Calculated properties

Compound; Case; Functional; Remark; Result
bare, unpassivated (100) TiN; Cl atom (bonded to Mo) of intact adsorbed MoOCl4, surface coverage 0.86 nm⁻²; r²SCAN+rVV10; "partly dissociated, with a bond stretched by over 18%; may be in another magnetic state"; "d(Cl–Mo) 2.33 angstrom; z coordinate relative to the highest non-hydrogen atom of the slab without adsorbate 4.6 angstrom"
α-cristobalite SiO2(101) with 2.4 OSiMe3 and 2.4 OH per nm²; "Cl atom (bonded to Mo; accepting an H bond from O; one of 2 alike) of intact adsorbed MoCl5, coverage 0.61 per nm²"; r²SCAN+rVV10; one of several forms of this termination; "d(Cl–Mo) 2.35 angstrom; H-to-acceptor distance in the hydrogen bond received from oxygen 2.49 angstrom; z coordinate relative to the highest non-hydrogen atom of the slab without adsorbate -1.4 angstrom"